Simulation summary

ordered CsIn₀.₅Al₀.₅F₃ [Fm3̄m]
functional: r2SCAN
volume per atom: 18.3 Å^3/atom

Mg4NiO5 [Ama2]
functional: r²SCAN+U
largest atom-resolved magnetic moment: 1.68 Bohr magnetons
energy gain of the FM state over the most stable alternative spin configuration: -28 meV per magnetic atom

La3NiGeS7 [P1]
functional: r2SCAN
bulk modulus: 64 GPa

ZrO₂ [P3̄m1]
functional: r²SCAN+rVV10
density ρ: 4.87 g cm⁻³
energy above the convex hull of competing phases: 314 meV atom⁻¹
cohesive energy per atom: 7.38 eV/atom
expt.: ZrO2 (monoclinic, P21/c): cohesive energy 7.63 eV per atom (atomization enthalpy at 298 K, thermochemical cycle); ZrO2 (phase not stated): density 6.1 g/cm³ (structural zirconia ceramic)